Computed values

We ran r²SCAN+rVV10 on the reaction Mg-O + H2O → Mg-OH + H-O of one molecule with one Mg-O bond in CaMgSi₂O₆ in the amorphous state (at one 2.1 Å bond picked for a low transition state, with the attacked Mg bonded to 4 O, and the leaving O to 1 Si, 1 Mg and 2 Ca at angles of 92°, 97° and 110° to the bond, with the molecule beside it, before it reacts) (remark: a learned potential made the glass; other bonds change too) and found that its r(Mg_attacked–O_leaving) is 3.56 angstrom, its Mg–O_mol distance at the attacked Mg is 2.04 angstrom, its distance between the attacking molecule's oxygen and the transferring hydrogen is 1.08 angstrom and its distance between the leaving O and the transferred H is 1.43 angstrom.